First-principles data

[DFT-HSE06] orthorhombic potassium aluminum carbonate hydroxide in Cmcm: computed band gap = 7.22 eV
[DFT-r2SCAN] tetragonal Ca1 Nb1 Ru1 in P4/nmm: ε_2^inter(0.5 eV) = 32, ε_2^inter(0.75 eV) = 20, ε_2^inter(1 eV) = 19, ε_2^inter(1.25 eV) = 23, ε_2^inter(1.5 eV) = 18, ε_2^inter(2 eV) = 18